With transition-state theory on r2SCAN+rVV10, we obtain for RuO4 adsorbed on pristine amorphous HfO$_{2}$ (cell footprint 1.19 nm²) (remark: one patch of a glass that a learned potential made) an Arrhenius activation energy of molecular desorption at 250 °C of 1.40 eV, a log10 of the pre-exponential factor for molecular desorption in s⁻¹ at 250 °C of 17.1, a decadic logarithm of the molecular desorption rate constant in s⁻¹ at 150 °C of 0.3, a decadic logarithm of the molecular desorption rate constant in s⁻¹ at 250 °C of 3.6, a decadic logarithm of the molecular desorption rate constant in s⁻¹ at 350 °C of 5.7 and a decadic logarithm of the molecular desorption rate constant in s⁻¹ at 450 °C of 7.3. With transition-state theory on HSE06-D3(BJ)//r2SCAN+rVV10, we obtain for tetrakis(dimethylamido)hafnium adsorbed on a full inhibitor layer of (dimethylamino)trimethylsilane (bound by SiMe3(NMe2) → SiC4H12N* + CH3*; 0.9 per nm²) on pristine amorphous Al$_{2}$O$_{3}$ (cell footprint 1.11 nm²) (remark: not checked against measurements; one patch of a glass that a learned potential made; with estimated vibrations) an Arrhenius activation energy of molecular desorption at 250 °C of 1.19 eV, a decadic logarithm of the molecular desorption rate constant in s⁻¹ at 150 °C of 4.9, a decadic logarithm of the molecular desorption rate constant in s⁻¹ at 250 °C of 7.7 and a decadic logarithm of the molecular desorption rate constant in s⁻¹ at 350 °C of 9.5. With transition-state theory on r2SCAN+rVV10, we obtain for HfI4 adsorbed on pristine Ru(0001) (cell footprint 1.01 nm²) an Arrhenius activation energy of molecular desorption at 250 °C of 5.56 eV, a log10 of the pre-exponential factor for molecular desorption in s⁻¹ at 250 °C of 17.5, a decadic logarithm of the molecular desorption rate constant in s⁻¹ at 150 °C of -48.7, a decadic logarithm of the molecular desorption rate constant in s⁻¹ at 250 °C of -36.0, a decadic logarithm of the molecular desorption rate constant in s⁻¹ at 350 °C of -27.4 and a decadic logarithm of the molecular desorption rate constant in s⁻¹ at 450 °C of -21.2. With transition-state theory on optB88-vdW//r2SCAN+rVV10, we obtain for tris(cyclopentadienyl)lanthanum adsorbed on pristine W(110) (cell footprint 1.13 nm²) (remark: not checked against measurements; crowded by its periodic images; the adsorbed molecule has a nearly broken bond) an Arrhenius activation energy of molecular desorption at 250 °C of 2.98 eV, a decadic logarithm of the molecular desorption rate constant in s⁻¹ at 150 °C of -16.0, a decadic logarithm of the molecular desorption rate constant in s⁻¹ at 250 °C of -9.2, a decadic logarithm of the molecular desorption rate constant in s⁻¹ at 350 °C of -4.6 and a decadic logarithm of the molecular desorption rate constant in s⁻¹ at 450 °C of -1.3. Calculations on RuO4 adsorbed on a full inhibitor layer of HCOOH (bound by HCOOH + NH2* → CHO2* + NH3; 4.3 per nm²) on amorphous Si$_{3}$N$_{4}$ with 4.3 NH$_{2}$ and 4.3 NH per 100 Å² of surface (cell footprint 1.16 nm²) with transition-state theory on r2SCAN+rVV10 (remark: not checked against measurements; one patch of a glass that a learned potential made; the slab has a lower form; with estimated vibrations) yield an Arrhenius activation energy of molecular desorption at 250 °C of 0.42 eV, a log10 of the pre-exponential factor for molecular desorption in s⁻¹ at 250 °C of 15.4, a decadic logarithm of the molecular desorption rate constant in s⁻¹ at 150 °C of 10.4, a decadic logarithm of the molecular desorption rate constant in s⁻¹ at 250 °C of 11.4 and a decadic logarithm of the molecular desorption rate constant in s⁻¹ at 350 °C of 12.0. Calculations on (cyclopentadienyl)trimethoxohafnium adsorbed on methylated a-SiO$_{2}$ representing SiOCH, with surface densities of 2.8 nm⁻² for Si-CH$_{3}$ and 1.4 nm⁻² for OH (cell footprint 1.45 nm²) with transition-state theory on optB88-vdW//r2SCAN+rVV10 (remark: not checked against measurements; one patch of a glass that a learned potential made; the slab may have a lower form) yield an Arrhenius activation energy of molecular desorption at 250 °C of 1.10 eV, a decadic logarithm of the molecular desorption rate constant in s⁻¹ at 150 °C of 8.6, a decadic logarithm of the molecular desorption rate constant in s⁻¹ at 250 °C of 11.1 and a decadic logarithm of the molecular desorption rate constant in s⁻¹ at 350 °C of 12.8. Calculations on MoO2Cl2 adsorbed on a full inhibitor layer of CF3COOH (bound by CF3COOH → C2OF3* + O* + ½ H2; 3.9 per nm²) on pristine Mo(110) (cell footprint 1.54 nm²) with transition-state theory on rev-vdW-DF2//r2SCAN+rVV10 (remark: not checked against measurements; with estimated vibrations) yield an Arrhenius activation energy of molecular desorption at 400 °C of 1.32 eV, a decadic logarithm of the molecular desorption rate constant in s⁻¹ at 250 °C of 5.4, a decadic logarithm of the molecular desorption rate constant in s⁻¹ at 400 °C of 8.3 and a decadic logarithm of the molecular desorption rate constant in s⁻¹ at 550 °C of 10.0. With transition-state theory on rev-vdW-DF2//r2SCAN+rVV10, we obtain for MoCl5 adsorbed on a full inhibitor layer of trimethoxy(phenyl)silane (bound by SiPh(OMe)3 → SiC8H11O2* + CH3O*; 1.1 per nm²), less one molecule per cell, on TiN(100) (clean surface) (cell footprint 1.78 nm²) (remark: not checked against measurements; with estimated vibrations) an Arrhenius activation energy of molecular desorption at 400 °C of 6.13 eV, a decadic logarithm of the molecular desorption rate constant in s⁻¹ at 250 °C of -39.8, a decadic logarithm of the molecular desorption rate constant in s⁻¹ at 400 °C of -26.6 and a decadic logarithm of the molecular desorption rate constant in s⁻¹ at 550 °C of -18.3.